{"formula": "(101) face of alpha-cristobalite SiO2 carrying 4.9 hydroxyls per square nanometre as single silanols", "case": "C atom (in C4H11GaN2; bonded to 2 H and N) of the adsorbed product of the step O-Ga(NMe2)2* + H → O-Ga(NMe2)(NMeCH2)* + H2 (earlier: Ga(NMe2)3 monomer binds at O-H and loses NMe2 as HNMe2), θ = 0.61 nm⁻²", "xc": "r2SCAN ΔSCF on r2SCAN+rVV10 geometries", "remark": "its lab check passed, but had no case like this; the product may have lower forms", "EB(C 1s) (adsorbate-free surface E_vac = 0, calibrated to one experimental line) [eV]": 290.24}
{"formula": "pristine TiN(100)", "case": "C atom (in C6H14N; bonded to 3 H and C; one of 4 alike) of the adsorbed product of the step SiH3(NiPr2) → SiH3* + NiPr2*, θ = 0.86 nm⁻²", "xc": "r2SCAN ΔSCF on r2SCAN+rVV10 geometries", "remark": "its lab check passed, but had no case like this; the product may have lower forms; the hole is probably overscreened in this small cell", "C 1s core-level binding energy relative to EF (calibrated against one experimental peak) [eV]": 285.34}
{"formula": "OH/H-terminated Si0.5Ge0.5(100) (OH on Si and H on Ge of each dimer, alternating sides along the row)", "case": "C atom (in CH3; bonded to 3 H, and to Si of the surface) of reacted AlMe3 (split into C2H7AlO (with OH from the slab, with no bond to the surface) and CH3 (on Si)), θ = 0.82 nm⁻²", "xc": "PBEsol ΔSCF on r2SCAN+rVV10 geometries", "remark": "its lab check passed, but had no case like this; one random arrangement of the alloy; other products may be lower", "EB(C 1s) (adsorbate-free surface E_vac = 0, calibrated to one experimental line) [eV]": 288.55}
{"formula": "hydroxylated monoclinic HfO2(-111), with 2.3 terminal OH and 2.3 bridging OH per nm²", "case": "C atom (bonded to H, O and 2 C; one of 4 alike) of intact adsorbed Hf(OiPr)4, coverage 0.57 per nm²", "xc": "r2SCAN ΔSCF on r2SCAN+rVV10 geometries", "remark": "its lab check passed, but had no case like this", "EB(C 1s) (adsorbate-free surface E_vac = 0, calibrated to one experimental line) [eV]": 291.43}
{"formula": "bare, unpassivated (1-102) surface of the α polymorph of Al2O3", "case": "C atom (in C2H3O2; bonded to 2 O and C) of reacted acetic acid (split into C2H3O2 (on Al) and H (on O)), θ = 0.82 nm⁻²", "xc": "HSE06 ΔSCF on r2SCAN+rVV10 geometries", "remark": "other products may be lower; less sure, as electrons probably drifted into a level that the hole pulls down", "EB(C 1s) (adsorbate-free surface E_vac = 0, calibrated to one experimental line) [eV]": 294.83}
{"formula": "hydroxyl-covered β-Ga2O3(010) slab with 5.8 terminal and 5.8 bridging OH per nm² of surface", "case": "C atom (in C2F3O2; bonded to 3 F and C) of the adsorbed product of the step OH* + CF3COOH → O2CCF3* + H2O, θ = 0.73 nm⁻²", "xc": "r2SCAN ΔSCF on r2SCAN+rVV10 geometries", "remark": "its lab check passed, but had no case like this; the product may have lower forms", "EB(C 1s) (adsorbate-free surface E_vac = 0, calibrated to one experimental line) [eV]": 297.72}
{"formula": "bare (0001) β-Si3N4", "case": "C atom (in C5MoO5; bonded to O and Mo; one of 3 alike) of reacted Mo(CO)6 (split into C5MoO5 (on N and Si) and CO (on N and Si)), θ = 0.67 nm⁻²", "xc": "HSE06 ΔSCF on r2SCAN+rVV10 geometries", "remark": "its lab check passed, but had no case like this; the surface is metastable, as it has a lower form; other products may be lower", "EB(C 1s) (adsorbate-free surface E_vac = 0, calibrated to one experimental line) [eV]": 292.45}
{"formula": "bare Mo(110) slab", "case": "C atom (bonded to 2 H, C and Si) of intact adsorbed (3-aminopropyl)triethoxysilane, θ = 0.65 nm⁻²", "xc": "r2SCAN ΔSCF on r2SCAN+rVV10 geometries", "remark": "its lab check passed, but had no case like this", "C 1s core-level binding energy relative to EF (calibrated against one experimental peak) [eV]": 284.82}
{"formula": "(10-10)-oriented AlN whose outermost Al atoms each carry one NH2 and whose outermost N atoms each carry one H", "case": "C atom (bonded to 3 H and Al; C-Al 2.00 Å; one of 2 alike) of intact adsorbed AlMe3, θ = 1.08 nm⁻²", "xc": "r2SCAN ΔSCF on r2SCAN+rVV10 geometries", "remark": "its lab check passed, but had no case like this", "EB(C 1s) (adsorbate-free surface E_vac = 0, calibrated to one experimental line) [eV]": 287.21}
{"formula": "bare Ir(111) slab", "case": "C atom (in C7H9Ru; bonded to H, 2 C and Ru; one of 4 alike) of the adsorbed product of the step Ru(EtCp)2 → Ru(EtCp)* + EtCp*, θ = 0.98 nm⁻²", "xc": "RPBE ΔSCF on r2SCAN+rVV10 geometries", "remark": "its lab check passed, but had no case like this; the product may have lower forms", "C 1s core-level binding energy relative to EF (calibrated against one experimental peak) [eV]": 284.40}
{"formula": "bare Ru(0001) slab", "case": "C atom (bonded to 3 H and C; one of 4 alike) of intact adsorbed Zr(NEtMe)4, θ = 0.63 nm⁻²", "xc": "r2SCAN ΔSCF on r2SCAN+rVV10 geometries", "remark": "its lab check passed, but had no case like this", "C 1s core-level binding energy relative to EF (calibrated against one experimental peak) [eV]": 284.72}
{"formula": "bare monoclinic ZrO2(-111)", "case": "C atom (in CH3O; bonded to 3 H and O) of reacted SiMe3(OMe) (split into C3H9Si (on O) and CH3O (on Zr)), coverage 0.75 per nm²", "xc": "r2SCAN ΔSCF on r2SCAN+rVV10 geometries", "remark": "its lab check passed, but had no case like this; other products may be lower", "EB(C 1s) (adsorbate-free surface E_vac = 0, calibrated to one experimental line) [eV]": 291.09}
{"formula": "bare Pt(111) slab", "case": "C atom (bonded to 3 H and N; one of 6 alike) of intact adsorbed HfCp(NMe2)3, θ = 0.94 nm⁻²", "xc": "r2SCAN ΔSCF on r2SCAN+rVV10 geometries", "remark": "its lab check passed, but had no case like this", "C 1s core-level binding energy relative to EF (calibrated against one experimental peak) [eV]": 285.19}
{"formula": "bare Ge(100), with buckled dimers (p(2×2))", "case": "C atom (in C4H12NSi; bonded to 3 H and C; one of 2 alike) of the adsorbed product of the step SiH2(NEt2)2 → SiH2(NEt2)* + NEt2*, coverage 0.78 per nm²", "xc": "HSE06 ΔSCF on r2SCAN+rVV10 geometries", "remark": "its lab check passed, but had no case like this; the product may have lower forms", "EB(C 1s) (adsorbate-free surface E_vac = 0, calibrated to one experimental line) [eV]": 289.12}
{"formula": "diamond(100)-2×1, clean, symmetric-dimer model", "case": "surface C atom (bonded to 3 C, and to Mo of the adsorbate; level with the adsorbate-free surface's top heavy atom; one of 2 alike) beside intact adsorbed MoO2Cl2, θ = 0.99 nm⁻²", "xc": "r2SCAN ΔSCF on r2SCAN+rVV10 geometries", "remark": "its lab check passed, but had no case like this; partly dissociated, with a bond stretched by over 18%", "EB(C 1s) (adsorbate-free surface E_vac = 0, calibrated to one experimental line) [eV]": 289.71, "C 1s binding energy shift relative to the substrate peak [eV]": -1.24, "initial-state contribution to the C 1s core-level shift relative to the substrate peak [eV]": -0.87, "final-state contribution to the C 1s core-level shift relative to the substrate peak [eV]": -0.37}
{"formula": "hydroxylated anatase TiO2(001), with 4.7 terminal OH per nm²", "case": "C atom (bonded to 2 C and N) of intact adsorbed aniline, coverage 0.78 per nm²", "xc": "PBEsol ΔSCF on r2SCAN+rVV10 geometries", "remark": "the real surface's full reconstruction is left out", "EB(C 1s) (adsorbate-free surface E_vac = 0, calibrated to one experimental line) [eV]": 291.31}
{"formula": "bare Cu(111) slab", "case": "C atom (bonded to 2 H and 2 C; one of 2 alike) of intact adsorbed (di-sec-butylamino)silane, θ = 1.14 nm⁻²", "xc": "RPBE ΔSCF on r2SCAN+rVV10 geometries", "remark": "its lab check passed, but had no case like this", "C 1s core-level binding energy relative to EF (calibrated against one experimental peak) [eV]": 284.67}